First-principles data

monoclinic Ag2 As4 La4 O1 S1 (space group Cm) by r²SCAN (remark: doubtful: the cell and its end members may not have kept one structure) → mixing energy relative to La2AgAs2O and La2AgAs2S in the C2/m structure 43.55 meV per atom